| compound | case | method | remark | result |
|---|---|---|---|---|
| In-Ga-Zn oxide (amorphous, 3:1:2 metal atomic ratio) | O atom (bonded to 3 In and 1 Zn; to 4 In without the defect; 3.77 Å from the defect) at an O vacancy holding one H (charge +1; as H on metal; the missing O was bonded to 2 In and 2 Zn; nearest metals Zn at 1.8 Å, In at 2.1 Å, In at 2.5 Å, Zn at 2.6 Å and In at 3.1 Å) | DFT (r2SCAN) | such values missed their lab check; a learned potential made the glass | quadrupole coupling C_Q of ¹⁷O 4.27 MHz; field-gradient asymmetry η 0.57 |
| amorphous In-Ga-Zn oxide (In:Ga:Zn = 4:1:1) | O atom (bonded to 4 In; 2.64 Å from the defect) at an O vacancy holding two H (charge +2; as one H on metal and a hydroxyl; the missing O was bonded to 3 In and 1 Ga; nearest metals In at 2.2 Å, In at 2.2 Å, In at 2.3 Å, Ga at 2.4 Å and In at 3.1 Å) | LAK on r²SCAN geometries | such values missed their lab check; a learned potential made the glass | quadrupole coupling C_Q of ¹⁷O -2.03 MHz |